DFT results

TmNiGa (Pnma) was studied in DFT (r2SCAN), where its elastic constant (C44) equals 48.5 GPa, its elastic constant (C55) equals 15.8 GPa and its elastic constant (C66) equals 32.2 GPa. Within DFT (r2SCAN), Fe₂Rh (Cmmm) is found to have an elastic constant (C11) of 360 GPa, an elastic constant (C12) of 114 GPa, an elastic constant (C13) of 154 GPa, an elastic constant (C22) of 355 GPa, an elastic constant (C23) of 154 GPa and an elastic constant (C33) of 329 GPa. C₁₀H₁₂CdN₁₀O₁₂ (P1̄) was studied in r²SCAN+rVV10, where its elastic constant (C45) equals 3.0 GPa, its elastic constant (C46) equals -11.0 GPa and its elastic constant (C56) equals -2.5 GPa. Within DFT (r2SCAN), Pd₆Au₂B (Fm3̄m) is found to have an elastic constant (C11) of 215 GPa, an elastic constant (C12) of 152 GPa and an elastic constant (C44) of 51.6 GPa. Within r²SCAN+rVV10, RuW₂Te₄ (P1) is found to have an elastic constant (C24) of 3.2 GPa, an elastic constant (C25) of 1.1 GPa, an elastic constant (C26) of -8.7 GPa, an elastic constant (C34) of -5.6 GPa, an elastic constant (C35) of -1.5 GPa and an elastic constant (C36) of 2.0 GPa. BaHgS₂ (Pmc2₁) was studied in r²SCAN+rVV10, where its elastic constant (C11) equals 72.6 GPa, its elastic constant (C12) equals 29.9 GPa, its elastic constant (C13) equals 26.2 GPa, its elastic constant (C22) equals 64.1 GPa, its elastic constant (C23) equals 33.0 GPa and its elastic constant (C33) equals 66.9 GPa. monoclinic magnesium pyroborate was studied in DFT (r2SCAN), where its elastic constant (C44) equals 40.6 GPa, its elastic constant (C55) equals 87.5 GPa, its elastic constant (C66) equals 58.4 GPa, its elastic constant (C15) equals 19.7 GPa, its elastic constant (C25) equals -0.8 GPa and its elastic constant (C35) equals 17.9 GPa. Within DFT (r2SCAN), Cu₃Zn (Pm3̄m) is found to have an elastic constant (C11) of 179 GPa, an elastic constant (C12) of 134 GPa and an elastic constant (C44) of 85.4 GPa. Within DFT (r2SCAN), MgNiAl₃ (Pnma) is found to have an elastic constant (C11) of 195 GPa, an elastic constant (C12) of 49.1 GPa, an elastic constant (C13) of 51.3 GPa, an elastic constant (C22) of 137 GPa, an elastic constant (C23) of 65.2 GPa and an elastic constant (C33) of 133 GPa. Within DFT (r2SCAN), Ho₆Co₂Al (Immm) is found to have an elastic constant (C44) of 32.0 GPa, an elastic constant (C55) of 27.6 GPa and an elastic constant (C66) of 31.9 GPa. Within r²SCAN+rVV10, C12H14CuN4O5 (C2) is found to have an elastic constant (C44) of 10.2 GPa, an elastic constant (C55) of 13.6 GPa, an elastic constant (C66) of 8.7 GPa, an elastic constant (C15) of 10.4 GPa, an elastic constant (C25) of 4.2 GPa and an elastic constant (C35) of -8.9 GPa. Within DFT (r2SCAN), Rh₃Ga (I4/mmm) is found to have an elastic constant (C11) of 320 GPa, an elastic constant (C12) of 207 GPa, an elastic constant (C13) of 192 GPa, an elastic constant (C33) of 349 GPa, an elastic constant (C44) of 137 GPa and an elastic constant (C66) of 115 GPa. Within DFT (r2SCAN), Sc3Pd2Zn7 (R-3m) is found to have an elastic constant (C11) of 160 GPa, an elastic constant (C12) of 76.4 GPa, an elastic constant (C13) of 69.5 GPa, an elastic constant (C33) of 192 GPa, an elastic constant (C44) of 34.8 GPa and an elastic constant (C14) of -0.7 GPa. Within DFT (r2SCAN), Ir5CuAl4 (P4/mmm) is found to have an elastic constant (C11) of 410 GPa, an elastic constant (C12) of 172 GPa, an elastic constant (C13) of 175 GPa, an elastic constant (C33) of 395 GPa, an elastic constant (C44) of 145 GPa and an elastic constant (C66) of 147 GPa. Within DFT (r2SCAN), La₃CoAl₃Si₂ (P6̄2m) is found to have an elastic constant (C11) of 107 GPa, an elastic constant (C12) of 48.1 GPa, an elastic constant (C13) of 57.7 GPa, an elastic constant (C33) of 149 GPa and an elastic constant (C44) of 77.9 GPa. Within DFT (r2SCAN), Ta₃Mo₂Rh (Cmmm) is found to have an elastic constant (C44) of 87.4 GPa, an elastic constant (C55) of 91.8 GPa and an elastic constant (C66) of 158 GPa. Ca₃Sn₂S₇ (P6₃) was studied in r²SCAN+rVV10, where its elastic constant (C11) equals 64.3 GPa, its elastic constant (C12) equals 33.0 GPa, its elastic constant (C13) equals 30.7 GPa, its elastic constant (C33) equals 112 GPa and its elastic constant (C44) equals 21.3 GPa. Y2MgPt3Ge4 (P-4m2) was studied in DFT (r2SCAN), where its elastic constant (C11) equals 161 GPa, its elastic constant (C12) equals 82.1 GPa, its elastic constant (C13) equals 118 GPa, its elastic constant (C33) equals 175 GPa, its elastic constant (C44) equals 48.5 GPa and its elastic constant (C66) equals 49.3 GPa. Within DFT (r2SCAN), Hf₂MoIr (P4/mmm) is found to have an elastic constant (C11) of 298 GPa, an elastic constant (C12) of 142 GPa, an elastic constant (C13) of 153 GPa, an elastic constant (C33) of 291 GPa, an elastic constant (C44) of 80.4 GPa and an elastic constant (C66) of 120 GPa. Sr3Au2Zn2Sb4 (P-3m1) was studied in r²SCAN+rVV10, where its elastic constant (C11) equals 119 GPa, its elastic constant (C12) equals 48.7 GPa, its elastic constant (C13) equals 25.5 GPa, its elastic constant (C33) equals 71.1 GPa, its elastic constant (C44) equals 19.9 GPa and its elastic constant (C14) equals -4.6 GPa. Sr₂BiGeS₅ (Cmc2₁) was studied in r²SCAN+rVV10, where its elastic constant (C11) equals 129 GPa, its elastic constant (C12) equals 31.1 GPa, its elastic constant (C13) equals 32.2 GPa, its elastic constant (C22) equals 72.4 GPa, its elastic constant (C23) equals 33.8 GPa and its elastic constant (C33) equals 56.9 GPa. Within DFT (r2SCAN), AgCuF₆ (R3̄) is found to have an elastic constant (C11) of 61.0 GPa, an elastic constant (C12) of -5.7 GPa, an elastic constant (C13) of 31.7 GPa, an elastic constant (C33) of 92.3 GPa, an elastic constant (C44) of 51.3 GPa and an elastic constant (C14) of -24.2 GPa. Within r²SCAN+rVV10, BiIn2AlS6 (C2/c) is found to have an elastic constant (C11) of 64.3 GPa, an elastic constant (C12) of 22.3 GPa, an elastic constant (C13) of 22.8 GPa, an elastic constant (C22) of 49.5 GPa, an elastic constant (C23) of 31.9 GPa and an elastic constant (C33) of 60.9 GPa. Within DFT (r2SCAN), Cr₃Ga₄ (C2/m) is found to have an elastic constant (C46) of 8.9 GPa. Within DFT (r2SCAN), LaAuZn₂Si (Imm2) is found to have an elastic constant (C11) of 161 GPa, an elastic constant (C12) of 43.0 GPa, an elastic constant (C13) of 83.3 GPa, an elastic constant (C22) of 165 GPa, an elastic constant (C23) of 75.5 GPa and an elastic constant (C33) of 145 GPa. Sc3NiRu2 (Cmmm) was studied in DFT (r2SCAN), where its elastic constant (C44) equals 52.7 GPa, its elastic constant (C55) equals 54.3 GPa and its elastic constant (C66) equals 79.0 GPa. C₂₈H₃₀MnN₆O₈S₂ (P1̄) was studied in r²SCAN+rVV10, where its elastic constant (C24) equals 2.0 GPa, its elastic constant (C25) equals 1.4 GPa, its elastic constant (C26) equals -0.3 GPa, its elastic constant (C34) equals -7.3 GPa, its elastic constant (C35) equals -0.1 GPa and its elastic constant (C36) equals -1.7 GPa. Within DFT (r2SCAN), TiNi₅Ga₂ (I4/mmm) is found to have an elastic constant (C11) of 276 GPa, an elastic constant (C12) of 139 GPa, an elastic constant (C13) of 165 GPa, an elastic constant (C33) of 250 GPa, an elastic constant (C44) of 124 GPa and an elastic constant (C66) of 113 GPa. Within DFT (r2SCAN), MnAu8Al2 (P-1) is found to have an elastic constant (C11) of 179 GPa, an elastic constant (C12) of 117 GPa, an elastic constant (C13) of 109 GPa, an elastic constant (C22) of 132 GPa, an elastic constant (C23) of 119 GPa and an elastic constant (C33) of 177 GPa. Within r²SCAN+rVV10, C₄H₃CuI₂N₂ (P2₁/c) is found to have an elastic constant (C11) of 20.3 GPa, an elastic constant (C12) of 11.1 GPa, an elastic constant (C13) of 9.5 GPa, an elastic constant (C22) of 25.5 GPa, an elastic constant (C23) of 18.5 GPa and an elastic constant (C33) of 109 GPa. Within DFT (r2SCAN), YNiIrGe2 (P4/nmm) is found to have an elastic constant (C11) of 262 GPa, an elastic constant (C12) of 94.9 GPa, an elastic constant (C13) of 110 GPa, an elastic constant (C33) of 236 GPa, an elastic constant (C44) of 77.8 GPa and an elastic constant (C66) of 79.4 GPa. MnN (P-1) was studied in DFT (r2SCAN), where its elastic constant (C24) equals 7.5 GPa, its elastic constant (C25) equals -2.2 GPa, its elastic constant (C26) equals -7.3 GPa, its elastic constant (C34) equals -29.6 GPa, its elastic constant (C35) equals 0.5 GPa and its elastic constant (C36) equals 0.2 GPa.